Calculated properties

- amorphous InZnO_x (In/Zn = 1/1), O atom (bonded to 2 In and 2 Zn; 2.78 Å from the defect) at an O vacancy (charge 0; the missing O was bonded to 1 In and 3 Zn; nearest metals Zn at 1.4 Å, Zn at 1.8 Å, Zn at 1.9 Å, In at 2.3 Å and Zn at 3.0 Å): HSE06 on r²SCAN geometries (remark: such values missed their lab check; a learned potential made the glass) ¹⁷O quadrupolar coupling constant C_Q 2.41 MHz
- α-cristobalite SiO2(101) with 4.9 single silanols per nm², etch step (*O)3Si(CF3) + HF(g) + H2O(g) → (*O)2SiF(CF3) + *OH + H2O(g) (HF breaking the Si-O back bond, with H2O as the proton's relay), 1.63 nm² cell: r²SCAN+rVV10 (remark: the saddle may be that of another motion; so low a frequency is only rough) lower-bound value of the transition structure's imaginary frequency 45 cm⁻¹
- gas-phase reaction Ir(iPr-amd)(chd) → Ir(iPr-amd) + chd, chd: 1,3-cyclohexadiene, iPr-amd: N,N'-diisopropylacetamidinato: a collision-limit estimate on PBE0-D3(BJ) (remark: not checked against measurements) upper-limit estimate of log10(k_∞ / s⁻¹) at T = 200 °C -25.5, upper-limit estimate of log10(k_∞ / s⁻¹) at T = 300 °C -17.5, upper-limit estimate of log10(k_∞ / s⁻¹) at T = 400 °C -11.8
- gas-phase reaction Ge(OEt)2 → Ge(OEt) + OEt: ωB97M(2)//PBE0-D3(BJ) (remark: not checked against measurements) BDE at 298 K 393.0 kJ/mol
- 4H-SiC, O_C-H_i, in its lowest form at each charge: DD-r²SCAN (remark: its two charges lie on unlike sites or axes; not checked against measurements) (+/-) CTL above the VBM 3.09 eV, pressure coefficient of the energy separation from the VBM up to the (+1/-1) level 6 meV/GPa, d[E_C − ε(+1/-1)]/dP -3 meV/GPa
- polar Pca2₁ HfO2 with cation-site fractions of 3.12% Ba and 6.25% Nb, stress-free, one quasi-random Hf29Nb2BaO64 cell, single domain, axis 1 the long one and 3 along the polarization as counted from fluorite: hybrid DFT (HSE06) (remark: not checked against measurements) elastic modulus C11 328 GPa, elastic modulus C22 393 GPa, elastic modulus C33 379 GPa, elastic modulus C23 128 GPa, elastic modulus C13 91 GPa, elastic modulus C12 128 GPa
- TiSi2 (Fddd), (010) surface, outer planes as cut: Si/Si/Ti/Si at depths of 0.0/0.6/1.4/2.1 Å, axes: 4.8 × 8.3 × 8.5 Å: RPBE//rev-vdW-DF2 (remark: not checked against measurements) WF 4.30 eV; vs expt.: TiSi2 (Fddd): work function = 3.95 eV
- amorphous In-Zn oxide (In:Zn = 2:1), In atom (bonded to 5 O; to 6 O without the defect; 2.36 Å from the defect) at an O vacancy holding one H (charge -1; as H on metal; the missing O was bonded to 3 In; nearest metals In at 1.5 Å, In at 2.1 Å, In at 2.4 Å, Zn at 2.4 Å and In at 3.6 Å): DFT (r2SCAN) (remark: such values missed their lab check, which had only other elements; a learned potential made the glass; it may ionize in a larger cell; metals trap two of the electrons, and in HSE06 such forms are almost never as stable as charge +1; includes a lasting rearrangement of the glass) ¹¹⁵In quadrupolar coupling constant C_Q -373 MHz, η (EFG) 0.33
- low-density amorphous InGaZnO4 (5.53 g/cm³), Ga atom (bonded to 4 O at 1.83 to 1.92 Å), defect-free, quenched sample 6: LAK on r²SCAN geometries (remark: such values missed their lab check; a learned potential made the glass) gallium-71 quadrupolar coupling C_Q 22.0 MHz
- vitreous Al3O3N, reaction Al-O + H2O → Al-OH + H-O of one molecule with one Al-O bond, lowest found in a search over such bonds: r²SCAN on r²SCAN+rVV10 geometries (remark: barely checked against measurements; a learned potential made the glass; probably about 0.2 eV too low, to judge by coupled cluster on molecules; the search is unsure in glasses with a metal; the molecule may have easier ways to react; a higher saddle may lie on the way) energy of the activated complex relative to the free gas and the bare glass 0.27 eV
- aqueous HO2⁻ oxidation of the Ge–Si bond in SiGe below its native oxide (modeled by the cluster Ge(OSiH3)(SiH3)2-SiH3), 3 further explicit waters, etchant at 1 mol/L, multistep oxidation: PBE0-D3(BJ)/SMD//B3LYP-D4 (remark: this method missed its lab check) Gibbs free energy of association of the separated reactants into the reactant complex at 25 °C 17.2 kJ/mol, free energy of intermediate 1 (adduct) at 25 °C with respect to the separated reactants 9.9 kJ/mol, Gibbs energy of the second transition state relative to the separated reactants (Si-O forms and Ge-O breaks, 25 °C) 24.9 kJ/mol, Gibbs energy of the second intermediate relative to the separated reactants (with the bond whole, 25 °C) 5.6 kJ/mol, Gibbs energy of the third transition state relative to the separated reactants (Ge-O forms, Ge-Si breaks, O-O breaks and H transfer, 25 °C) 20.5 kJ/mol, product-complex free energy at 25 °C, referenced to the free reactants -419.5 kJ/mol
- monoclinic (P21/c) HfO2 with Mg on 6.25% of the cation sites and compensating vacancies on 3.12% of the O sites, stress-free, one quasi-random Hf30Mg2O62 cell: DFT-LDA (remark: not checked against measurements) mean optical dielectric constant 4.83
- [Sn(H2PO4)(H2O)4]⁺ = [Sn(HPO4)(H2O)3] + H2O + H⁺ (aqueous), ligand, in any protonation state: phosphate: r²SCAN-D4/SMD//B3LYP-D4 with 12 explicit outer waters (remark: the same calculation in ωB97M-V/SMD missed its lab check; the method's mean absolute error on like measurements is 2.6 log units) negative base-10 logarithm of the acid dissociation constant at 25 °C -0.5
- interstitial H near the interface of amorphous HfO2 on amorphous InGa3Zn2O8, 1.2 Å into the amorphous InGa3Zn2O8 from interface 2, bonded to 1 O at charge +1, bonded to 2 Zn at charge -1: TASK (remark: one site in one model; one charge is only metastable; the glass itself may hold the carrier; not converged with the cell's size; the same calculation in HSE06 missed its lab check) thermodynamic charge-state transition energy (+1/-1) measured from the valence band top of amorphous InGa3Zn2O8 2.72 eV
- amorphous Al2O3 on amorphous InGaZnO4, In atom (bonded to 3 O at 2.06 to 2.19 Å and 1 N at 2.16 Å; bonded to the added N; 1.0 Å into the amorphous Al2O3 from the interface) at an O vacancy with added N (charge -1; 2.6 Å into the amorphous Al2O3 from the interface) in a stack: HSE06 ΔSCF (remark: atoms' shifts narrowly missed their lab check; one small model of the interface; includes a wider rearrangement of the stack) In 3d core-level shift relative to the same atom in the defect-free structure 0.22 eV
- gas-phase reaction e + PtBr(CO)2 → Pt(CO)2 + Br⁺ + 2e: CCSD(T)//ωB97X-D3(BJ) (remark: not checked against measurements) thermodynamic threshold energy at 0 K 13.18 eV
- unsupported 4-cation-layer (001) slab cleaved from ferroelectric o-ZrO2 (Pca21), polar axis c, with 1 × (OH⁻ added on the positive face and H⁺ added on the negative face) per 27 Å² cell: r²SCAN+rVV10 (remark: not checked against measurements) average bond length of 2-fold coordinated O at the positive polar surface 2.00 Å, mean QTAIM charge of O with 2 nearest-neighbour cations at the polarisation's positive face -1.29 e, average bond length of 4-fold coordinated O at the positive polar surface 2.22 Å, mean QTAIM charge of O with 4 nearest-neighbour cations at the polarisation's positive face -1.37 e, avg. OH–cation bond length (CN 2, positive polar face) 2.25 Å, avg. Bader partial charge of OH (bound to 2 cations, positive polar surface) -0.71 e
- one F atom filling a single Ta vacancy 1.2 Å beneath the Si-terminated (10-12) facet of TaSi2, F relaxes off the site: BEEF-vdW on rescaled rev-vdW-DF2 geometries (remark: the same calculation in rev-vdW-DF2 missed its lab check on pure metals; metastable, as the impurity lies over 1 eV lower away from the site) formation energy of substitutional F on the Ta site relative to HF(g) − 1/2 H2(g) and Ta(s) 2.09 eV, segregation energy ΔE_seg referenced to a like site 4.2 Å beneath the surface (negative values favour this site) -2.45 eV
- bare Mo(110), Cl atom (in ClMo; bonded to Mo) of reacted MoCl5 (split into ClMo (on Mo) and 4 × Cl (on Mo)), coverage 0.89 per nm²: RPBE ΔSCF on r²SCAN+rVV10 geometries (remark: not checked against measurements; other products may be lower; a charge-transfer final state, so the main line may lie higher) Cl 2p3/2 BE shift (after adding the work function of the surface without adsorbates, reference: Cl attached to H in HCl vapor) -4.98 eV
- gas-phase reaction CH3N(CH3)CH2CH2NCH2 → HN(CH3)2 + CH2CHNCH2: PBE0-D3(BJ) absolute value of the TS imaginary frequency 1396 cm⁻¹, TS C···H distance (bond cleavage) 1.622 Å, TS C···N distance (bond cleavage) 1.524 Å, transition-state N–H distance for the bond being formed 1.206 Å
- the gas-phase dissociation InMe3(NH3) → InMe2(NH3) + CH3: PBE0-D3(BJ)//ωB97X-D3(BJ) (remark: not checked against measurements) BDE(0 K) 2.72 eV
- a-InGaZnO (In:Ga:Zn = 2:1:2), In atom (bonded to 5 O; 3.82 Å from the defect) (the lower in coupling of 2 such) at interstitial H (charge -1; as H on metal; nearest metals Zn at 1.7 Å, Zn at 1.7 Å, In at 2.7 Å, In at 3.2 Å and Zn at 3.4 Å): DFT (r2SCAN) (remark: such values missed their lab check, which had only other elements; a learned potential made the glass; usually not the lowest form at this charge) ¹¹⁵In quadrupolar coupling constant C_Q -237 MHz, η (EFG) 0.62
- bare TiN(100), RuO4 adsorbed on a full inhibitor layer of isopropanol (bound by iPrOH → C3H7O* + ½ H2; 5.0 per nm²), 1.78 nm² cell, gas at 10 Pa: transition-state theory on optB88-vdW//r²SCAN+rVV10 (remark: not checked against measurements; with estimated vibrations) log10 of the fractional coverage of physisorbed or chemisorbed intact molecules in equilibrium with the gas at 250 °C, not counting reactions 0.0
- Al/o-Hf0.5Zr0.5O2/Al stack in short circuit ((001)-oriented Pca2_1 film, (111)-oriented metal), 8 cation planes thick, ordered alloy, fcc Al strained to fit the film, abrupt single-domain model, polarization counted from cubic fluorite: PBEsol with a finer k-mesh on r²SCAN+rVV10 geometries (remark: the same calculation in HSE06 missed its lab check; the electrode is strained by up to 6.9%) conduction-band offset from the electrode Fermi level (P away from the interface) 1.28 eV, electron Schottky barrier height with polarization pointing toward the interface 1.28 eV, φ_Bp at the interface where P points from the electrode into the film 2.74 eV, hole barrier Φ_h at the interface with positive bound polarization charge 2.73 eV
- W (Im-3m), freestanding (100) thin film (t = 3.01 nm), 19 atomic layers: PBEsol + non-self-consistent spin-orbit coupling on rescaled r²SCAN geometries DOS at E_F 0.570 states/(eV atom)
- gaseous HfClBr3, name: tribromochlorohafnium: ωB97M-V//ωB97X-D3(BJ) (remark: not checked against measurements) vertical ionization energy 10.92 eV, adiabatic ionization energy 10.50 eV, EA (vertical) 0.88 eV, EA_adiab 1.33 eV, E(neutral) − E(anion) at the anion's equilibrium geometry 2.29 eV
- InAs (F-43m), B substituting for In at the (110) antiphase boundary, after sliding sideways from the ideal structure, charge 0: HSE06 on r²SCAN geometries (remark: not checked against measurements; the reference site may not be converged) E_seg at the site nearest the fault plane, negative for binding -0.301 eV
- bare Ru(0001) surface relative to amorphous SiO2 with 4.1 OH nm⁻², initial uptake of (1-ethyl-1,4-cyclohexadiene)(ethylbenzene)ruthenium after the inhibitor aniline (100 Pa; a layer with a one-molecule gap in each cell wherever it stays), precursor at 10 Pa: transition-state theory on optB88-vdW//r²SCAN+rVV10 (no better than guessing on published processes) (remark: r2SCAN+rVV10 missed its lab check on sticking probabilities; first steps on ideal surfaces, not a film's selectivity; one patch of a glass that a learned potential made; the limits are for a further step that takes 1 s or no time; the reference surface relaxed to a lower form; the slab has a lower form; this approach missed its lab check on selectivity; uptake on Ru(0001) may be too high; uptake on SiO2 is rough) lower limit of log10 of the uptake-rate ratio Ru(0001)/SiO2 at 250 °C 0.0, lower limit of log10 of the uptake-rate ratio Ru(0001)/SiO2 at 350 °C 0.0, upper bound for the uptake rate on Ru(0001) relative to that on SiO2, as log10, at 250 °C 4.6, upper bound for the uptake rate on Ru(0001) relative to that on SiO2, as log10, at 350 °C 5.8
- otherwise hydrogen-covered germanium (110) surface, reaction Ge2H6(g) → GeH3* + GeH3* (dissociative adsorption) at two bonded surface atoms (bare Ge and bare Ge), 1.36 nm² cell: transition-state theory on rev-vdW-DF2//r²SCAN+rVV10 (remark: r2SCAN+rVV10 missed its lab check on barriers) common logarithm of the barrier-crossing frequency per free site, in s⁻¹, from the gas at 1 Torr and 300 °C -2.6, common logarithm of the barrier-crossing frequency per free site, in s⁻¹, from the gas at 1 Torr and 400 °C -2.0, common logarithm of the barrier-crossing frequency per free site, in s⁻¹, from the gas at 1 Torr and 500 °C -1.5, base-10 logarithm of the rate constant (s⁻¹) at 300 °C, with the adsorbed state as the initial state 5.5, base-10 logarithm of the rate constant (s⁻¹) at 400 °C, with the adsorbed state as the initial state 6.5, base-10 logarithm of the rate constant (s⁻¹) at 500 °C, with the adsorbed state as the initial state 7.2
- rock-salt TaC (Fm-3m), H hopping between interstitial positions, path: the lowest for long-range travel: DFT (PBEsol) (remark: not checked against measurements) energy barrier to migration with the cell volume changed hydrostatically by -1.5% 0.255 eV, energy barrier to migration with the cell volume changed hydrostatically by +1.5% 0.300 eV, activation energy for migration under -2% biaxial strain in the (001) plane 0.256 eV, activation energy for migration under +2% biaxial strain in the (001) plane 0.356 eV, migration energy at -1% strain under uniaxial stress along [100] 0.270 eV, migration energy at +1% strain under uniaxial stress along [100] 0.293 eV
- GaN, point defect Ga_N, charge +1, spin 3/2, about C3v symmetry, nucleus: Ga with 4 N at 1.92 to 1.96 Å, 4.94 Å from the atom with the most spin, mean of 3 alike: hybrid DFT (HSE06) (remark: the isotropic part lacks core polarization) A_iso(⁶⁹Ga) 7.28 MHz, anisotropic part (A∥ − a_iso)/2 of the ⁶⁹Ga hyperfine interaction 1.36 MHz
- monoclinic ZrO2(001) film on an amorphous SiO2 substrate, O atom (bonded to 1 Si at 1.60 Å and 1 Zr at 2.01 Å with an angle of 147°; 1.3 Å into the amorphous SiO2 from the interface) in a stack: PBEsol ΔSCF on HSE06 geometries (remark: atoms' shifts narrowly missed their lab check; one small model of the interface; includes this model's interface dipole) O 1s BE shift vs. the mean BE inside m-ZrO2 0.13 eV, initial-state part of the O 1s shift (relative to the mean line inside the monoclinic ZrO2) -0.73 eV, final-state (screening) part of the O 1s shift (relative to the mean line inside the monoclinic ZrO2) 0.86 eV